Simulation summary

## TiCuGe in P4/nmm
r2SCAN meta-GGA results
volume: 14.4 Å³ per atom

## Mo₂GaB₂ in Pmmn, No. 59
r²SCAN, Reuss's bound at 300 K results
Reuss bulk modulus at 300 K by r2SCAN: 242.5 GPa